Calculated properties

Crystal & Space group & System & Method & Result \\
\hline
Mg$_{2}$NbGa$_{4}$ & I4/mmm & - & DFT (r2SCAN) & avg. Bader vol. (Mg) 6.1 Å^3; avg. Bader vol. (Nb) 19.8 Å^3; avg. Bader vol. (Ga) 24.1 Å^3 \\
BaMg$_{2}$CoH$_{8}$ & P$\bar{3}$m1 & - & DFT (r2SCAN) & ⟨ε$_{2}$^inter⟩ (800–2500 nm) 5.8 \\
VAlB4 & Immm & - & DFT (r2SCAN) & logarithmic volume derivative of the magnetic moment 4.32; modulus of hydrostatic compression 212 GPa \\
Ac$_{2}$SnAt$_{2}$ & R$\bar{3}$m & 119Sn Mössbauer spectrum & r2SCAN+rVV10 & Sn IS vs. CaSnO$_{3}$ or SnO$_{2}$ 1.88 mm/s; ΔE$_{Q}$(Sn) -0.06 mm/s; Sn-site V$_{zz}$ 0.75 ×10²¹ V/m²; quadrupole asymmetry parameter for tin 0.00 \\
Sc2MgSiC & P4/mmm & - & DFT (r2SCAN) & formation energy -0.6 eV atom⁻¹ \\
YWN3 & C2/m & - & DFT (r2SCAN) & r2SCAN band gap before spin-orbit correction 0.88 eV \\
Sr$_{5}$Si$_{3}$H & I4/mcm & - & DFT (r2SCAN) & V/N 28 Å3/atom \\
Te$_{2}$Se & P6$_{3}$mc & - & r2SCAN shifted to the HSE06 gap+SOC & computed absorption onset energy minus bandgap 0.17 eV; photon energy at which the direct absorption coefficient reaches 10 μm⁻¹ 0.94 eV; α$_{direct}$ at λ = 589 nm 90 per μm; theoretical maximum power conversion efficiency of a 0.5 μm thick solar cell from direct absorption 13.1 % \\